Calculated properties

trigonal RbKNaSb (P$\bar{3}$m1), (10$\bar{1}$0) face, 9.7 Å film; HISS; conduction band minimum below the vacuum level: 2.08 eV
hexagonal LiBaP (P6$_{3}$/mmc), (11$\bar{2}$0) face, 9.0 Å film; vdW-DF3-opt2; conduction band minimum below the vacuum level: 2.48 eV
Cs2IrCl4Br2 (I4/mmm), (100) surface, 3.7 Å thick; HSE06 (remark: doubtful: the cells may be in different spin or electronic states, so their differences needn't come from the stated change); conduction band minimum below the vacuum level: 5.50 eV
rhombohedral UO$_{2}$F$_{2}$ (R$\bar{3}$m), sheet, 3 layers; rVV10+SOC; conduction band minimum below the vacuum level: 7.17 eV
trigonal TeAsCl (P3m1), sheet, 2 layers; rVV10 (remark: doubtful); conduction band minimum below the vacuum level: 3.83 eV
triclinic ordered In$_{0.5}$Al$_{0.5}$Se (P$\bar{1}$), (110) face, 14.1 Å film; PBEsol; conduction band minimum below the vacuum level: 4.01 eV
orthorhombic Ag$_{2}$GeSTe$_{2}$ (Cmc2$_{1}$), (010) face, 7.3 Å film; HSE06; conduction band minimum below the vacuum level: 4.27 eV
tetragonal HgP$_{2}$ (P4$_{3}$2$_{1}$2), (001) face, 19.6 Å film; HSE06; conduction band minimum below the vacuum level: 3.17 eV
trigonal Rb$_{2}$NaIrBr$_{6}$ (P$\bar{3}$m1), (10$\bar{1}$0) face, 12.7 Å film; r2SCAN; conduction band minimum below the vacuum level: 3.00 eV
rhombohedral Sn$_{3}$TeSe$_{8}$ (R$\bar{3}$m), sheet, 2 layers; r²SCAN+D3(BJ); conduction band minimum below the vacuum level: 5.41 eV
MgInBi (F-43m), (110) surface, 5.0 Å film; HSEsol; conduction band minimum below the vacuum level: 3.60 eV
trigonal YCuS$_{2}$ (P3m1), (11$\bar{2}$0) face, 7.7 Å film; MS1; conduction band minimum below the vacuum level: 2.54 eV